La₃BiSe₂(10-10) (P-3m1, No. 164), 7.6 Å film
functional: HSE06 hybrid DFT
remark: doubtful: the gap is so narrow that the bands may be crossed or inverted
calculated band gap: 0.03 eV

Nb₆WCN₆ (P3m1, No. 156)
functional: MS0
density of states within about 0.4 eV of the Fermi level: 0.144 states/eV per atom

TiNiGe (P-62m, No. 189)
functional: DFT (PBEsol)
elastic constant C33: 260.5 GPa
elastic constant C44: 114.9 GPa
Poisson's ratio (Hill average): 0.288

TaWMo₅ (I4mm, No. 107), neutral V_Mo (site 5 of 5), 35-atom cell
functional: SG4
density of states within about 0.4 eV of the Fermi level: 0.590 states/eV per atom

Cu₃AgBr₂Cl₆ (Cm, No. 8)
functional: rev-vdW-DF2
magnetic moment: 0.20 μB/atom

ScCuSe₂ (P3m1, No. 156)
functional: HISS
calculated band gap: 2.08 eV

SrLaO₄(010) (Cm, No. 8), 8.1 Å film
functional: HISS
remark: doubtful
calculated smallest direct gap: 0.245 eV

CoPt (I41/amd)
functional: SevenNet-l3i5 (machine-learned potential)
elastic constant C11: 231.9 GPa
elastic constant C12: 255.1 GPa
elastic constant C13: 191.9 GPa
elastic constant C33: 278.7 GPa
elastic constant C44: 97.62 GPa

Zr₃Ag (Pm-3n, No. 223), Pd_Ag, 25% Pd
functional: rev-vdW-DF2
density of states within about 0.4 eV of the Fermi level: 1.180 states/eV per atom

Cu₃As₂O₈ (P-1, No. 2), Bi_As, 1 in 4
functional: HSE06 hybrid DFT
remark: not the ground state; doubtful
calculated widest gap near the Fermi level: 2.604 eV

Ir₅Co₃ (Cmmm, No. 65), neutral V_Co (next to 2 Co and 10 Ir), 32-atom cell, Ir-rich
functional: r2SCAN meta-GGA
formation energy: 2.02 eV

W2Fe3Al2 (R3m), Ru substituting for Fe (site 3 of 3), 1 in 12
functional: r2SCAN+rVV10
calculated gap between filled and empty levels: 0.141 eV